Simulation summary

[HSE06 with spin-orbit coupling] AsK3Se11Ta2 in Cc, monoclinic, based on the r²SCAN-rVV10 crystal structure: calculated smallest direct band-gap energy E_g,dir = 1.97 eV
[rev-vdW-DF2] indium arsenide (InAs): v_L = 3.93 km/s, speed of sound (shear) = 2.14 km/s, Debye temperature = 230 K [observed: longitudinal speed of sound = 4.28 km/s, transverse speed of sound = 2.35 km/s, Debye temperature = 247 K (zinc blende)]
[r2SCAN meta-GGA] tetragonal bismuth oxybromide in P4/nmm, tetragonal: enthalpy of formation = -1.2 eV per atom [observed: formation enthalpy = -297 kJ/mol]
[LAK] europium (Eu) in Im-3m, cubic: volume per atom = 45 Å³ per atom
[DFT (PBE)] fluorite CdF2 in Fm-3m: incompressibility = 94 GPa [observed: bulk modulus = 105.4 GPa (fluorite, 295 K, adiabatic, ultrasonic pulse)]
[r2SCANh] Cs2O12TeW3 in P6_3, hexagonal: calculated smallest direct band-gap energy E_g,dir = 3.96 eV
[HSE06+D3] cerium tetraboride (CeB4) in P4/mbm, tetragonal: m_spin(Ce) = 0.88 Bohr magnetons
[DFT (PBEsol)] Eu3In2P4 in Pnnm, orthorhombic: net magnetization = 2.3 μB/atom